DFT results

## Sr2SnF8 (C2/m)
MS-B86bl results
calculated bandgap energy: 4.95 eV

## CsNaS (P-6m2)
r2SCAN results
calculated bandgap energy: 2.38 eV

## CsAg2CeCl6 (R3)
HSE06 results
calculated bandgap energy: 3.82 eV

## 2H-SiC (P63mc), sheared by +2.4% between the [11-20] and [1-100] axes
r2SCAN results
calculated bandgap energy: 2.55 eV
measured: unstrained SiC (2H, P63mc): band gap 3.3 eV

## SrBiAsO6 (P312)
HSE06 results
calculated bandgap energy: 3.23 eV

## BTe (P-3m1)
PBEsol0 results
calculated bandgap energy: 2.77 eV

## Sn5GeSi3C (Cm), -3% biaxial strain in the (001) plane
r2SCAN results
calculated bandgap energy: 0.00 eV

## Na3ScCl6 (R-3)
BEEF-vdW results
calculated bandgap energy: 4.04 eV

## AlSiP (P3m1), (0001)-plane biaxial strain: -3%
B3LYP results
calculated bandgap energy: 2.12 eV

## MgZrN2 (R-3m), P = 10 GPa
HSE06 results
calculated bandgap energy: 1.92 eV

## MgInAlTe4 (I-4), uniaxial strain ∥ [100]: -1%
PBE0-1/3 results
calculated bandgap energy: 3.31 eV

## matlockite-type BaFI (P4/nmm)
AK13 results
calculated bandgap energy: 5.82 eV

## NaLi3Sr2S4 (Cm)
DD-RSH-CAM results
calculated bandgap energy: 5.36 eV

## AsSAt (P21/m)
r2SCAN results
calculated bandgap energy: 1.24 eV

## Rb2VF4 (I4/mmm)
WC results
calculated bandgap energy: 1.10 eV

## HfSe2 (Pbca)
DD-RSH-CAM results
calculated bandgap energy: 1.49 eV
measured: HfSe2 (1T): band gap 1.1 eV (indirect)

## SrRuNiO6 (P312)
PBEsol+DMFT results
calculated bandgap energy: 0.00 eV

## CoNiVSi3 (I212121)
r²SCAN+rVV10 results
calculated bandgap energy: 0.25 eV

## Ca2La4CoNi3 (Cm), (001)-plane biaxial strain: +2%
PBEsol results
calculated bandgap energy: 0.00 eV

## MnP-type PtSi
r²SCAN-L results
calculated bandgap energy: 0.00 eV
measured: band gap 0 eV (B31, a metal, no gap)

## NaAgLiSb (P63mc), (0001)-plane biaxial strain: -1%
r2SCAN results
remark: doubtful: the gap is so narrow that the bands may be crossed or inverted
calculated bandgap energy: 0.05 eV

## C6N4 (P21/c), P = 1.5 GPa
HSEsol results
calculated bandgap energy: 2.80 eV

## HfZr3C4 (I4/mmm)
HSE06 results
calculated bandgap energy: 0.00 eV

## TeAsCl (P3m1)
HSE06+D3 results
calculated bandgap energy: 1.79 eV